Calculated properties

We ran HSE06 on Na4LiCo3O8 in C2/m, monoclinic and found that its calculated band gap is 2.34 eV.
When TlAlSiO4 in Pnma is calculated with HSE06, the calculated band gap is 4.82 eV.
We ran r2SCAN on Zr2Ru5GaB2 in P4/mbm, tetragonal and found that its calculated band gap is 0.00 eV.
We ran r²SCAN+U on NiTi4O4(PO4)4 in P2_1/c, monoclinic and found that its calculated band gap is 1.09 eV.
When Sc8Te in P-62m is calculated with r2SCAN, the calculated band gap is 0.00 eV.
We ran HSE06 on La3Mn2N5 in Immm, orthorhombic and found that its calculated band gap is 0.50 eV.
When MnNi6Zn5 in Cmmm, orthorhombic is calculated with r2SCAN, the calculated band gap is 0.00 eV.
We ran HSE06 on Y2Se2S in Cmcm, orthorhombic and found that its calculated band gap is 1.30 eV.
When erbium trihydroxide (Er(OH)3) in P6_3/m, hexagonal is calculated with HSE06 (remark: 4f levels left out), the calculated band gap is 5.51 eV.
We ran HSE06 on Y2CrO6 in I-42m, tetragonal and found that its calculated band gap is 3.69 eV.
We ran HSE06 on AuAlS2 in P6_3/mmc, hexagonal and found that its calculated band gap is 2.44 eV.
We ran HSE06 on Ti3TeSe6 in P-3m1, trigonal and found that its calculated band gap is 0.00 eV.